First-principles data

crystal & space group & method & result & observed \\
\hline
BaRh2B2 & I4/mmm & r2SCANh & density ρ 6.95 g cm⁻³; decomposition energy (negative if stable) -46 meV per atom & - \\
C15 LaNi2 & Fd-3m & r2SCAN & density ρ 8.71 g cm⁻³; decomposition energy (negative if stable) 25 meV per atom; cohesive energy E$_c$ 4.65 eV atom⁻¹; total density of states (TDOS) at E$_F$ 0.50 per eV per atom & - \\
SrMn$_2$F$_6$ & Pnma & r2SCAN+U & density ρ 4.00 g cm⁻³; decomposition energy (negative if stable) 9 meV per atom & - \\
Li16Mn7NbTe8O48 & P1 & r2SCAN+U & density ρ 5.15 g cm⁻³; decomposition energy (negative if stable) 67 meV per atom & - \\
Cu$_2$HgGeTeSe$_3$ & Cm & r2SCAN+rVV10 & density ρ 6.58 g cm⁻³; decomposition energy (negative if stable) 25 meV per atom; cohesive energy E$_c$ 3.20 eV atom⁻¹ & - \\
MgCd2Te3 & Cc & r2SCAN+rVV10 & density ρ 5.12 g cm⁻³; decomposition energy (negative if stable) 2 meV per atom; cohesive energy E$_c$ 2.68 eV atom⁻¹ & - \\
Eu2CdTl & Fm-3m & r2SCAN+rVV10 & density ρ 8.72 g cm⁻³; decomposition energy (negative if stable) -9 meV per atom; cohesive energy E$_c$ 2.61 eV atom⁻¹; total density of states (TDOS) at E$_F$ 0.72 per eV per atom & - \\
Y$_3$Au$_4$Al$_7$ & Immm & r2SCAN & density ρ 7.66 g cm⁻³; decomposition energy (negative if stable) 54 meV per atom; cohesive energy E$_c$ 4.35 eV atom⁻¹; total density of states (TDOS) at E$_F$ 0.31 per eV per atom & - \\
Ba$_6$Tb$_2$Al$_4$O$_{15}$ & P2/c & r2SCAN & density ρ 5.79 g cm⁻³; decomposition energy (negative if stable) -35 meV per atom & - \\
Ti$_{15}$SnS$_{32}$ & R-3m & r2SCANh & density ρ 3.23 g cm⁻³; decomposition energy (negative if stable) 30 meV per atom & - \\
Ca$_3$CoFe$_{12}$Ti$_{16}$O$_{48}$ & P1 & r2SCAN+U & density ρ 4.73 g cm⁻³; decomposition energy (negative if stable) 45 meV per atom & - \\
MnGaAl & P4/nmm & r2SCAN & density ρ 5.64 g cm⁻³; decomposition energy (negative if stable) 51 meV per atom; cohesive energy E$_c$ 3.40 eV atom⁻¹; total density of states (TDOS) at E$_F$ 0.35 per eV per atom & - \\
Ca$_{47}$CrSn$_{16}$O$_{16}$ & I4/mmm & r2SCAN & density ρ 3.82 g cm⁻³; decomposition energy (negative if stable) 21 meV per atom; cohesive energy E$_c$ 4.26 eV atom⁻¹; total density of states (TDOS) at E$_F$ 0.06 per eV per atom & - \\
Ba2TiO4 & P21/c & r2SCAN & density ρ 5.16 g cm⁻³; decomposition energy (negative if stable) -21 meV per atom; cohesive energy E$_c$ 6.16 eV atom⁻¹ & density 5.3 g/cm³ (pycnometric) \\
ZrAu$_4$ & I4/m & r2SCAN & density ρ 16.20 g cm⁻³; decomposition energy (negative if stable) 14 meV per atom; cohesive energy E$_c$ 4.29 eV atom⁻¹; total density of states (TDOS) at E$_F$ 0.30 per eV per atom & - \\
Y$_6$BiS$_3$ & P2$_1$/m & r2SCANh & density ρ 5.42 g cm⁻³; decomposition energy (negative if stable) 70 meV per atom & - \\
TbSbTe$_3$ & R3m & r2SCAN+rVV10 & density ρ 6.59 g cm⁻³; decomposition energy (negative if stable) 30 meV per atom & - \\
K$_4$Ta$_3$O$_{10}$ & I4/mmm & r2SCAN & density ρ 6.01 g cm⁻³; decomposition energy (negative if stable) 41 meV per atom; cohesive energy E$_c$ 5.97 eV atom⁻¹; total density of states (TDOS) at E$_F$ 0.24 per eV per atom & - \\
BaAu2SnS4 & C2221 & r2SCAN+rVV10 & density ρ 6.39 g cm⁻³; decomposition energy (negative if stable) -14 meV per atom; cohesive energy E$_c$ 4.07 eV atom⁻¹ & density 6.418 g/cm³ (X-ray density) \\
thallium trifluoride (TlF$_3$) & Pnma & r2SCAN & density ρ 8.67 g cm⁻³; decomposition energy (negative if stable) -223 meV per atom; cohesive energy E$_c$ 3.19 eV atom⁻¹ & density 8.65 g/cm³ (298 K) \\
Zn$_2$Fe(PO$_4$)$_2$ & P2$_1$/c & r2SCAN+U & density ρ 3.83 g cm⁻³; decomposition energy (negative if stable) -4 meV per atom & - \\
Ba$_4$Cu & P6$_3$/mmc & vdW-DF3-opt2 & density ρ 4.16 g cm⁻³; decomposition energy (negative if stable) 12 meV per atom; total density of states (TDOS) at E$_F$ 1.20 per eV per atom & - \\
Sm$_2$(CN$_2$)$_3$ & C2/m & r2SCAN & density ρ 4.68 g cm⁻³; decomposition energy (negative if stable) -272 meV per atom & - \\
Ca4MnO5 & R-3m & r2SCAN+U & density ρ 3.72 g cm⁻³; decomposition energy (negative if stable) 15 meV per atom & - \\